Computed values

| Formula | System | Theory | Remark | FS energy referenced to the separated reactants, neutral dangling bond and gas-phase H2O [eV] |
|---|---|---|---|---|
| •Si≡(Ge,O,Si) dangling bond near the interface of the HfO2/SiO2/Si0.75Ge0.25(001) stack with the Si0.75Ge0.25 strained to Si | 0.6 Å into the Si0.75Ge0.25 from interface 1, the upper (001) face of Si0.75Ge0.25 against SiO2, total charge 0, reaction: Si• + H2O → Si-OH + H | r2SCAN+rVV10 | one path at one site in one model; the released atom ends up bonded, not free; an end point may not be fully relaxed; the products have a lower arrangement; not checked against measurements | -0.58 |